Formula	Symmetry	System	Theory	Remark	Result
gas-phase reaction Al(NEt2)3 → Al(NHEt)(NEt2)2 + C2H4	-	-	ωB97M(2)//PBE0-D3(BJ)	not checked against measurements	reaction enthalpy at 298 K 73.3 kJ/mol
the gas-phase reaction TiCp2Me2 + H2O → TiCpMe2(OH) + CpH	-	-	transition-state theory on CCSD(T)//PBE0-D3(BJ)	not checked against measurements; the barrier from the reactants' complex may be much higher	log10 of the pseudo-first-order rate coefficient (s⁻¹) at 200 °C under 100 Pa of the co-reactant -9.3; log10 of the pseudo-first-order rate coefficient (s⁻¹) at 300 °C under 100 Pa of the co-reactant -7.2; log10 of the pseudo-first-order rate coefficient (s⁻¹) at 400 °C under 100 Pa of the co-reactant -5.6
Ga-substituted polar orthorhombic ZrO2 with Ga on 12.5% of cation sites and 3.12% of the O sites vacant to compensate it	-	(001) film, 0% biaxial strain, Zr28Ga4O62 SQS cell, single domain, axis 1 = long axis, axis 3 ∥ P (fluorite reference)	DFT (r2SCAN)	not checked against measurements; the polar phase is strongly distorted	clamped-film piezoelectric coefficient d33,f along the film normal -2.83 pm/V
inward diffusion of H at the Cu(111) surface	-	the most weakly bound atom of an adsorbed layer of 15.8 H atoms/nm² (8 per cell), with the others left on the surface, from its most stable site on the surface to that up to 2.15 Å deep	BEEF-vdW on rescaled rev-vdW-DF2 geometries	not checked against measurements	overall barrier height excluding zero-point energy 0.41 eV
gas-phase ion-pair formation e⁻ + Me-amd → CH3NC(CH3)N⁺ (rearranged) + CH3⁻ + e⁻	-	parent molecule: the neutral radical of the N,N'-dimethylacetamidinato ligand	PBE0-D3(BJ)//ωB97X-D3(BJ)	not checked against measurements	0 K thermochemical limit for the reaction 9.81 eV
tetragonal ordered PtCd0.5Zn0.5	P4/mmm	after r2SCAN structural relaxation	LAK	-	⟨vF⟩ 12.4 ×10⁵ m/s
H-capped (001) face of silicon with 2×1 periodicity	-	band of the Ge-H stretch of GeH2 bonded to two Si (4 modes per cell) at the reacting site before the step H* + H* → H2(g) (with one atom from each of two neighbouring top atoms that aren't dimerised (GeH-H and GeH-H); each site atom also has an outer H), 2.4 nm² surface cell	r2SCAN+rVV10	not checked against measurements; this method's intensities are noisy on Si and Ge, and weak ones by twofold or more	infrared intensity per cell for polarization perpendicular to the surface 36 km/mol
amorphous SiO2 with 4.1×10¹⁴ OH/cm²	-	reaction O-H* + Hf(OtBu)4 → O-Hf(OtBu)3* + tBuOH (Hf(OtBu)4 = tetrakis(tert-butoxo)hafnium) at a full inhibitor layer of acetic acid (bound by AcOH + OH* → C2H3O2* + H2O; 3.4 per nm²), less one molecule per cell,, surface cell area 1.45 nm²	r2SCAN+rVV10	not checked against measurements; one patch of a glass that a learned potential made; the slab has a lower form	reaction energy with the products still adsorbed, referenced to the separated reactants -1.43 eV